Simulation summary

Al(CH2CHCH2)Cl2 adsorbed on the Al-terminated Ni2Al3(10-11) surface
functional: rev-vdW-DF2
nearest-neighbour distance from adsorbate Al to surface Al: 2.52 angstrom
shortest C–Al bond length between adsorbate and surface: 2.03 angstrom
shortest Cl–Al bond length between adsorbate and surface: 2.39 angstrom
r_max(C–C), adsorbate-internal bonds: 1.55 angstrom
aluminum–carbon bond length in the adsorbate: 1.99 angstrom
max. Al-Cl bond length (adsorbate): 2.38 angstrom

SiO2(101) surface (α-cristobalite) bearing 4.9 OH/nm² as single silanols, reaction Ni(CO)4 → Ni(CO)3* + CO (neutral ligand's displacement), slab model with a 1.63 nm² lateral cell
functional: transition-state theory on r2SCAN+rVV10
remark: not checked against measurements
log10 r (r in s⁻¹ per free site), from the gas phase at 1 Torr and 100 °C: -8.9
log10 r (r in s⁻¹ per free site), from the gas phase at 1 Torr and 200 °C: -6.5
log10 r (r in s⁻¹ per free site), from the gas phase at 1 Torr and 300 °C: -4.8
log10 r (r in s⁻¹ per free site), from the gas phase at 1 Torr and 400 °C: -3.7
log10 k_ads→TS (k in s⁻¹) at 100 °C: -3.3
log10 k_ads→TS (k in s⁻¹) at 200 °C: 0.3